DFT results

When Si on C's site in MoC (P-6m2) is calculated with RPBE on r2SCAN geometries (remark: not checked against measurements), the solution energy (against bulk Si and diamond) is 2.69 eV.
We ran LDA on r2SCAN+rVV10 geometries on a shorted capacitor of polar (Pca21) Hf0.5Zr0.5O2 (001) between Ti-ended TiN(111) electrodes (8 cation planes thick, ordered alloy, rock-salt TiN strained to fit the film, abrupt single-domain model, polarization counted from cubic fluorite, with 1/2 O added and 1/2 H added for each outermost cation at its top interface, polarized toward the top interface) (remark: not checked against measurements) and found that its out-of-plane electric field in the film (negative if it opposes the polarization) is 0.8 MV/cm.
We ran PBEsol ΔSCF on r2SCAN+rVV10 geometries on a Cl atom (in C3H7Cl2Si; bonded to Si, and to Cu of the surface) of reacted Si(nPr)Cl3 (split into C3H7Cl2Si (on Cu and O) and Cl (on Cu)) on bare Cu2O(111) surface (coverage 0.81 per nm²) (remark: its lab check passed, but had no case like this; another termination may be more stable; the surface is metastable, as it has a lower form; includes a rearrangement of the slab; other products may be lower) and found that its core-level Cl 2p3/2 binding energy (from the vacuum level of the adsorbate-free surface, calibrated to one measured line) is 205.55 eV.
We ran HSE06 on r2SCAN+rVV10 geometries on monoclinic (P21/c) Hf0.5Zr0.5O2 with Ba on 3.12% of the cation sites and compensating vacancies on 1.56% of the O sites (clamped to the polar phase's (001) plane at -2% biaxial strain, in its own lowest orientation, one quasi-random Zr16Hf15BaO63 cell) (remark: not checked against measurements) and found that its energy relative to the polar Pca21 film is -35.9 meV per formula unit.
We ran r²SCAN on the vacancy–Cu complex (VAs–CuGa) in GaAs (charge -1, atom: Cu with 3 As at 2.30 to 2.31 Å, part of the defect) (remark: the vacancy's electrons may be shared out unevenly) and found that its Bader charge of Cu (ground state) is 0.17 e.
When a substitutional Pt impurity at the Si site (PtSi) in 3C-SiC (3C polytype, charge -1, spin 3/2, about Td symmetry, nucleus: Si with 4 C at 1.87 to 1.89 Å, 6.17 Å from the atom with the most spin, mean of 12 alike) is calculated with r2SCAN on HSE06 geometries, the net spin on the atom (in its Voronoi cell) is 0.005 electrons.
We ran GGA-PBEsol on the band of the rock of NH2 bonded to Si (mixed with the wag of NH2 bonded to Hf and Si; the highest in wavenumber of 3 such; one mode per cell) at the reacting site after the step N-HfCl(NH2)2* + NH3 → N-Hf(NH2)3* + HCl (earlier: HfCl4 binds at N-H and loses Cl as HCl, then NH3 replaces the grafted group's Cl with NH2, releasing HCl (twice)) on β-Si3N4(0001) with 6.0 NH2/nm² and 6.0 NH/nm² (1.5 nm² cell) (remark: such values missed their lab check in r2SCAN+rVV10; the product may have lower forms) and found that its harmonic wavenumber is 966 cm-1.
When a neutral Bi atom on P's site in H-covered 2×2 GaP(001) surface (one H on each dimer, 1.18 nm² cell) is calculated with r2SCAN+rVV10 (remark: this method missed its lab check), the segregation energy from the ninth atomic layer to the top atomic layer (a threefold site next to one anion) (negative if favourable) is -1.57 eV, the segregation energy from the ninth atomic layer to the third atomic layer (negative if favourable) is -0.74 eV, the segregation energy from the ninth atomic layer to the fifth atomic layer (negative if favourable) is -0.06 eV and the segregation energy from the ninth atomic layer to the seventh atomic layer (negative if favourable) is -0.15 eV.